First-principles data

Formula, Symmetry, System, Theory, Result
Ba2SeH2, "P-3m1, #164", at 8 GPa, GGA-PBEsol, volume 22.1 Å³ per atom
Cs2TlInCl4, "P2/m, #10", on the lattice of Cs2TlInBr4, HSE, mean distance to the nearest neighbour 3.476 Å; mean distance from the Cl site to its 6 nearest neighbours 3.521 Å